First-principles data

Formula	Theory	Remark	ΔVt [V]	Thickness gain [Å]	Excess energy per cation over the crystalline oxide [eV]
a-SiO2/a-HfO2 (oxide layer: 75% In + 25% Y)	r2SCAN meta-GGA	a learned potential made the glass	-0.338	2.43	0.235